- a shorted capacitor of polar (Pca21) ZrO2 (001) between Ta(110) electrodes, 8 cation planes thick, bcc Ta strained to fit the film, abrupt single-domain model, polarization counted from cubic fluorite, at the interface that the polarization points away from: r2SCAN+rVV10 (remark: not checked against measurements) surface density of contacts between the film's O and the electrode's Ta 22.5 per nm², d_min(O_film–Ta_electrode) 2.12 Å, ⟨d⟩ of O(film)–Ta(electrode) contacts 2.20 Å, surface density of contacts between the film's Zr and the electrode's Ta 28.8 per nm², d_min(Zr_film–Ta_electrode) 2.94 Å, ⟨d⟩ of Zr(film)–Ta(electrode) contacts 3.58 Å